Computed values

crystal & space group & system & functional & remark & result \\
\hline
magnesium indium tin arsenide (MgIn$_{2}$SnAs$_{4}$) & I$\bar{4}$2m & In on the Mg site (In$_{\mathrm{Mg}}$) & HSE06 & - & transition level above valence band (+1/0) 0.92 eV; transition level below conduction band (+1/0) 0.00 eV \\
vanadium selenide (V$_{5}$Se$_{4}$) & C2/m & (2 0 $\bar{1}$)-oriented surface, Se-terminated, with V beneath & r²SCAN & - & moment within spheres of topmost atoms (V) 1.78 μB \\
orthorhombic arsenic pentoxide & - & substitutional F on the O site (F$_{\mathrm{O}}$), 4a site (0.1, 0.32, 0.54), in equilibrium with the host's decomposition products & r2SCAN with HSE06 band edges & further charges may be stable & formation energy with Fermi level in mid gap -0.18 eV \\
LaPS & Pnma & As on S's site, site 4c at 0.01 0.25 0.31 & r2SCAN with HSE06 band edges & - & transition level above valence band (+1/0) 0.22 eV; transition level below conduction band (+1/0) 0.52 eV; transition level above valence band (0/-1) 0.28 eV; transition level below conduction band (0/-1) 0.46 eV \\
Cu9O2(PO4)4(OH)2 & P-1 & (010) surface, ending in O over CuO, from the bulk band edges & r²SCAN & - & ionization energy 6.99 eV \\
α-Ta$_{3}$P(1 1 0) surface & - & Ta-terminated, with 2 Ta beneath & r²SCAN & - & work function 3.49 eV \\
Cu2InGaSe4 & I-42m & (102) surface, ending in Se over Cu2InGaSe2 & r²SCAN & - & outer atoms move out from slab middle (Se) 0.02 Å \\
X1-LSO & - & Lu_Si + Si_Lu antisite pair, charge: 0 & r²SCAN & - & energy to exchange two nearby atoms 4.78 eV \\